When trigonal ordered In0.5Ga0.25Al0.25N (#156) is calculated with PBEsol, the cell volume per atom is 13.2 Å³ per atom.

When Na3MnCPO7 (P21/m) (+1.6% uniaxial strain along [010]) is calculated with MACE-MPA-0 (machine-learned potential), the strain-induced change in total energy is 0.728 meV atom⁻¹ and the longitudinal stress in uniaxial tension (+) or compression (−) is 1.135 GPa.

We ran MACE-MPA-0 (machine-learned potential) on monoclinic Ga3PAsSb (#8) and found that its K0 is 61 GPa.

We ran PBEsol on rhombohedral ordered Sc0.8Al0.1In0.1N (#166) (under 6 GPa) and found that its calculated band gap is 0.20 eV.